{"compound": "CH₂F₂-adsorbed α-cristobalite SiO₂ (101) surface, 4.9 single silanol groups/nm²", "system": "undissociated, 0.61 molecules/nm²", "method": "r²SCAN+rVV10", "d_min(H···F) for O-H···F hydrogen bonds donated by the surface [Å]": 1.90, "largest change in C-F bond length on adsorption [Å]": 0.024, "largest change in C-H bond length on adsorption [Å]": -0.002}
{"compound": "clean monoclinic HfO₂(-111) surface", "system": "C atom (in C3H9Si; bonded to 3 H and Si; one of 3 alike) of the adsorbed product of the step SiMe3(NMe2) → SiMe3* + NMe2*, at a coverage of 0.76/nm²", "method": "r²SCAN on r²SCAN+rVV10 geometries", "remark": "the product may have lower forms", "atoms-in-molecules (AIM) charge on C in the ground state [e]": -0.75, "Bader atomic charge q(C) in the core-hole final state, hole charge counted [e]": -1.43, "Bader electrons gained by the adsorbate upon core-hole creation (overestimates the charge transfer)": 0.12, "spread of the C 1s initial-state shifts across like atoms (highest minus lowest) [eV]": 0.09}
{"compound": "P42/nmc tetragonal Hf₀.₅Zr₀.₅O₂, Gd on 12.5% of cation sites, compensating O vacancies on 3.12% of O sites", "system": "Hf₁₄Zr₁₄Gd₄O₆₂ SQS supercell, one configuration, matched to the polar phase's (111) plane at +2% biaxial strain, own lowest-energy orientation", "method": "r²SCAN+rVV10", "remark": "this method missed its lab check; the tetragonal cell is distorted, and is tetragonal only on average; linear only in small fields", "average clamped static dielectric constant": 43.8, "static κ normal to the film at fixed strain, fourfold axis about 55° off the film normal": 25.5, "lowest principal static κ at fixed strain": 24.3, "intermediate principal static dielectric constant at constant strain": 36.2, "largest principal static εr at constant strain": 71.0}
{"compound": "gas-phase dissociative ionization e⁻ + GeMe(NH2)3 → Ge(NH2)3 + CH3⁺ + 2 e⁻", "method": "ωB97M-V//ωB97X-D3(BJ)", "remark": "not checked against measurements", "thermochemical threshold Eth(0 K) [eV]": 13.07}
{"compound": "amorphous In-Ga-Zn oxide (In:Ga:Zn = 2:1:1)", "system": "In atom (neighbours O at 2.08, 2.10, 2.20, 2.20, 2.22 and 2.35 Å; nearest metal Ga at 3.05 Å; 2.58 Å from the defect) at interstitial H (charge +1; as a hydroxyl; nearest metals Zn at 2.3 Å, In at 2.6 Å, In at 2.7 Å, In at 2.9 Å and In at 2.9 Å)", "method": "DFT-r2SCAN", "remark": "such values missed their lab check, which had only other elements; a learned potential made the glass", "quadrupole coupling constant C_Q of ¹¹⁵In [MHz]": 262, "quadrupolar asymmetry": 0.08}
{"compound": "dissociation of Al(CH₃CH(CH₃)O)Cl₂* into AlCl₂* and CH₃CH(CH₃)O* on Al-terminated Al₃Ti(110)", "method": "rev-vdW-DF2", "transition-state Al–O bond length for the bond being broken [Å]": 2.63, "TS imaginary mode frequency with a frozen slab (absolute value) [1/cm]": 199, "Bader charge on the adsorbate in the transition state (net) [e]": -1.53, "ΔZPE‡ (forward) [eV]": -0.03}
{"compound": "amorphous W65O35", "system": "melt-quenched, atoms at rest", "method": "r²SCAN + Kubo-Greenwood on PBEsol geometries", "remark": "this method missed its lab check on glasses; its elements have begun to separate, so it may depend on the cell's size; not fully relaxed; a learned potential made the glass", "residual electrical resistivity ρ_res [μΩ·cm]": 257}
{"compound": "interstitial fluorine in an m-HfO₂(010) stack contacted on both sides by Pt(111) electrodes", "system": "at interface 1, 1.9 Å away from the last atomic plane of the electrode, 9.4×10¹³ cm⁻²", "method": "LAK", "remark": "one site in one model; run without spin; only its sign was checked against measurements", "shift in electron barrier height (positive if the EWF increases) [eV]": 0.08}
{"compound": "Si(111) with a full layer of H, one on each top Si atom", "system": "etch step (*Si)SiCl3 + Cl(g) → *Si• + SiCl4(g) (Cl• breaking the last Si-Si back bond; once the site has reacted with 2 HCl), periodic surface cell, 1.15 nm² in area", "method": "RPBE//r²SCAN+rVV10", "remark": "r2SCAN+rVV10 missed its lab check on barriers; a barrierless path may exist; its electronic state is in doubt; semilocal DFT tends to lower or remove radicals' barriers; the path was followed in a higher electronic state; without the halogen atom's spin-orbit coupling", "transition-state energy relative to the separated reactants [eV]": 0.12}
{"compound": "β-Si3N4(0001) with 6.0 NH2 and 6.0 NH per nm²", "system": "N atom (in C2H7NSi; bonded to 2 C and Si) of the adsorbed product of the step N-H* + N-SiH(NMe2)2* → (N)2SiH(NMe2)* + HNMe2 (earlier: SiH(NMe2)3 binds at N-H and loses NMe2 as HNMe2), coverage 0.67 per nm²", "method": "r²SCAN ΔSCF on r²SCAN+rVV10 geometries", "remark": "not checked against measurements; the product may have lower forms", "N 1s BE shift relative to N coordinated to 2 C and one Si in tris(dimethylamino)silane (TDMAS) vapor [eV]": -1.35, "N 1s XPS binding energy shift due to initial-state effects, relative to N attached to 2 C and Si in 3DMAS vapor [eV]": -0.39, "final-state (screening) part of the N 1s shift (relative to N bonded to 2 C and Si in gaseous SiH(NMe2)3) [eV]": -0.96}
{"compound": "reduced-density amorphous InGaZnO₄ (ρ = 5.53 g cm⁻³)", "system": "O atom (neighbours Ga at 1.89 Å (which has 5 O), Zn at 1.93 Å (4 O), Zn at 1.95 Å (4 O), Zn at 2.20 Å (5 O)), non-defective cell, melt-quench realization 3, spectrum broadened by 1 eV, photon energies calibrated using the experimental ZnO peak", "method": "r²SCAN with half a core hole", "remark": "not checked against measurements; a learned potential made the glass", "σ_peak (O K-edge absorption, 1st of 3 peaks) [Mb]": 1.47, "O K-edge XAS intensity at the top of peak 2 of 3 (as a cross section) [Mb]": 0.71, "σ_peak (O K-edge XAS, peak 3 of 3) [Mb]": 0.53}
{"compound": "reaction Ru(PhEt)(chd)* → Ru(cyclo[C(CHCH3)CHCHCHCHCH])(chd)* + H* on Ru(0001) precovered with 5.0 O per nm²", "system": "1.59 nm² cell, PhEt: ethylbenzene, chd: 1,3-cyclohexadiene", "method": "rev-vdW-DF2", "transition-state C–H bond length for the bond being broken [Å]": 1.53, "TS imaginary mode frequency with a frozen slab (absolute value) [1/cm]": 873, "Bader charge on the adsorbate in the transition state (net) [e]": 0.05, "ΔZPE‡ (forward) [eV]": -0.12}
{"compound": "1H-TaS₂ monolayer, free-standing, with one top-side S point vacancy and one V atom", "method": "rev-vdW-DF2", "remark": "the same calculation in r2SCAN+rVV10 missed its lab check; a lower state that displaces an atom of the sheet isn't counted; a site away from the opening is lower", "binding strength at the deepest site, measured from the isolated atom (positive if bound) [eV]": 4.79, "energy relative to bulk V at its deepest site [eV]": 0.78, "relative energy of the deepest site (zero: adatom on pristine sheet) [eV]": 0.68}
{"compound": "single gas-phase pair of neutral Li and Na atoms", "system": "lowest electronic state found, head-on collision, vs. center-of-mass energy", "method": "scalar-relativistic CCSD(T)", "remark": "not checked against measurements", "apsis of the collision at 1 eV [Å]": 1.705, "apsis of the collision at 3 eV [Å]": 1.382, "apsis of the collision at 10 eV [Å]": 1.037, "apsis of the collision at 30 eV [Å]": 0.792, "apsis of the collision at 100 eV [Å]": 0.553, "apsis of the collision at 300 eV [Å]": 0.3318}
{"compound": "Ga–O bond cleavage in the gallium silicate cluster model [Ga(OH)₃–OSi(OH)₃]⁻ by aqueous H₃PO₄", "system": "3 additional explicit water molecules, 1 M etchant, pathway in which the metal first binds the incoming group", "method": "ωB97M-V/SMD//B3LYP-D4", "remark": "this method missed its lab check; the metal has fewer neighbors than in many solids, so may react far more easily than its film; the metal may hold too few waters; ωB97M-V's barriers on metals are below measured ones; forms with a further bridge, which can be much lower, were left out", "in vacuo electronic energy contribution to the free energy of activation at 25 °C [kJ/mol]": 143.1, "continuum solvation contribution to ΔG‡ at 25 °C [kJ/mol]": -104.0, "ΔZPE‡ at 25 °C [kJ/mol]": -9.1, "thermal enthalpy component of the free energy barrier at 25 °C [kJ/mol]": -0.6, "ΔG‡ − ΔH‡ at 25 °C (entropic term, −TΔS‡) [kJ/mol]": 1.6}
{"compound": "ligand-exchange pathway from TaBr₅ + SiCl₄ to TaBr₄Cl + SiBrCl₃ in the gas phase", "method": "PW6B95-D3(BJ)//ωB97X-D3(BJ)", "remark": "not checked against measurements", "ΔH_rxn at 298 K [kJ/mol]": 5.1}